Calculated properties

PBEsol run on Li2VNbSe6 (space group P4/m) finished: density of states within about 0.2 eV of the Fermi level = 0.411 states/eV per atom
PBEsol run on MnTe2 (space group Pa-3) finished: volume = 20.7 Å³ per atom
LDA run on Al6PAs2Sb3 (space group P3m1), (0001) biaxial strain, ε = +2.25% finished: mean electron effective mass = 0.21 electron masses
PBEsol run on Pb2AlNbO6 (space group P4/mmm), +2.4% biaxial strain in the (110) plane finished: strain normal to the (110) plane = -1.645 %
PBE run on antiperovskite GaFe3N, spin-unpolarized (remark: doubtful: the average over energy may be far from the value at the Fermi level itself, and can even change the other way) finished: density of states within about 0.4 eV of the Fermi level = 1.220 states/eV per atom
vdW-DF-C09 run on Cs2SiCl2F4 (space group I4/mmm), -1% biaxial strain in the (110) plane finished: theoretical smallest direct gap = 5.436 eV
LDA run on Zn2PbPSb (space group P4mm), P = 3 GPa finished: volume = 22.3 Å³ per atom
rSCAN run on In4P3As (space group Cm) finished: volume = 26.3 Å³ per atom